Computed values

trigonal Ta2HfSiC4 (space group P3m1) (fixed Ta2TiSiC4 cell) was studied in TM, where its DOS within ~0.2 eV of E_F equals 0.439 states/eV per atom.
Within PET-MAD-S 1.6 (machine-learned potential), trigonal ScTiPbN (space group P-3m1) (fixed ScTiSnN cell) is found to have a bulk modulus of 130 GPa.
Within MACE-MPA-0 (machine-learned potential), rhombohedral PbGeS2O8 (space group R-3m) is found to have a volume of 13 Å³/atom.
orthorhombic YAsTe (space group Pnma) (strained +3% in shear between [001] and [100]) was studied in DFT-PBEsol (remark: doubtful), where its reflectivity at 589 nm equals 35.53 % and its k (589 nm) equals 1.672.